compound  case  functional  remark  direct multiphonon capture cross-section at 300 K (electron capture at charge +2) [cm²]  direct multiphonon capture cross-section at 150 K (electron capture at charge +2) [cm²]  direct multiphonon capture cross-section at 450 K (electron capture at charge +2) [cm²]  direct multiphonon capture coefficient at 300 K (electron capture at charge +2) [cm³/s]  activation energy of the capture cross-section near 300 K (electron capture at charge +2) [eV]
3C-SiC  interstitial carbon (C_i), net magnetization 0 μB (q = +2), 1 μB (q = +1)  HSE06 + one-dimensional multiphonon theory  from an extrapolated curve; other routes probably dominate; such values missed their lab check badly, and real capture can be far faster  5.5e-19  8.1e-19  5.5e-19  1.1e-11  -0.01